crystal, system, theory, remark, result
"amorphous Si2N2O with 1.7 NH2, 3.4 OH and 3.4 NH per nm²", "Cl atom (no bond to the surface; accepting 2 H bonds from N, accepting an H bond from O) of reacted HCl (split into Cl (with no bond to the surface) and H (on N)), at a coverage of 0.85/nm²", r2SCAN on r2SCAN+rVV10 geometries, "one small patch, and a learned potential made the glass; the surface is metastable, as it has a lower form; other products may be lower", "Bader charge of Cl (ground state) -0.77 e; Bader charge of Cl (with the core hole, counting its charge) 0.03 e; adsorbate's gain of Bader electrons with the core hole (which overstates the charge transfer) 0.20"
bare Ru(0001) surface, "Cl atom (in Cl4W; bonded to W) of the adsorbed product of the step WCl5 → WCl4* + Cl*, at a coverage of 0.99/nm²", r2SCAN on r2SCAN+rVV10 geometries, the product may have lower forms, "Bader charge of Cl (ground state) -0.52 e; Bader charge of Cl (with the core hole, counting its charge) 0.02 e; adsorbate's gain of Bader electrons with the core hole (which overstates the charge transfer) 0.84"
an extra Cl atom in amorphous WN, "in one cell, at the most stable site, with nearby atoms W 2.44, W 2.47, W 2.48, N 2.63, N 2.70, N 2.79, W 3.00 Å away", r2SCAN, "a most stable site has a host atom moved to another place, and a lower one may have been missed; a learned potential made the glass", Bader charge of Cl -0.58 e; rough partial volume of Cl 9.3 Å³; largest displacement of a host atom (one of N) 1.75 Å
bare Ir(111), "Cl atom (in Cl3MoO; bonded to Mo, and to Ir of the surface; Cl-Mo 2.38 Å, Cl-surface Ir 2.42 Å) of reacted MoOCl4 (split into Cl3MoO (on Ir) and Cl (on Ir)), coverage 0.98 per nm²", r2SCAN on r2SCAN+rVV10 geometries, other products may be lower, "Bader charge of Cl (ground state) -0.43 e; Bader charge of Cl (with the core hole, counting its charge) 0.01 e; adsorbate's gain of Bader electrons with the core hole (which overstates the charge transfer) 0.73"
sapphire (alumina), "C_O–Cl_O center, charge +1, atom: Cl with 1 C at 1.99 Å, 3 Al at 2.16 to 2.27 Å and 1 O at 2.58 Å, part of the defect", r2SCAN, -, Bader charge of Cl (ground state) -0.73 e
(-111)-oriented monoclinic ZrO2 after surface hydroxylation (4.5 × 10¹⁴ OH/cm² in bridging sites), "Cl atom (in ClF; bonded to F, and to 2 O of the surface) of reacted ClF3 (split into ClF (on O) and 2 × F (on Zr)), at a coverage of 0.75/nm²", r2SCAN on r2SCAN+rVV10 geometries, "other products may be lower; less sure, as electrons probably drifted into a level that the hole pulls down", "Bader charge of Cl (with the core hole, counting its charge) 1.01 e; adsorbate's gain of Bader electrons with the core hole (which overstates the charge transfer) 0.79"
"bare NiSi(010), in the setting Pnma, whose b is the shortest axis", "Cl atom (in BCl2; bonded to B) of reacted BCl3 (split into BCl2 (on Ni and Si) and Cl (on Si)), coverage 0.89 per nm²", r2SCAN on r2SCAN+rVV10 geometries, "the thin slab distorts; the surface is metastable, as it has a lower form; other products may be lower", "Bader charge of Cl (ground state) -0.71 e; Bader charge of Cl (with the core hole, counting its charge) -0.04 e; adsorbate's gain of Bader electrons with the core hole (which overstates the charge transfer) 0.83"
clean (0001) surface of β-Si3N4, "Cl atom (bonded to Al) of intact adsorbed AlCl3, at a coverage of 0.67/nm²", r2SCAN on r2SCAN+rVV10 geometries, "the surface is metastable, as it has a lower form; at best metastable, as a reacted form is lower", "Bader charge of Cl (ground state) -0.79 e; Bader charge of Cl (with the core hole, counting its charge) 0.04 e; adsorbate's gain of Bader electrons with the core hole (which overstates the charge transfer) 0.15"